Computed values

| compound | symmetry | system | theory | density of states within about 0.2 eV of the Fermi energy [states/eV per atom] | average in-plane stress (σxx + σyy)/2 (tensile > 0) [GPa] |
|---|---|---|---|---|---|
| Ni2AgCu2Al5 | No. 12 | +2.4% biaxial strain in the (010) plane, other dimensions held | GGA-PBEsol | 0.300 | 6.278 |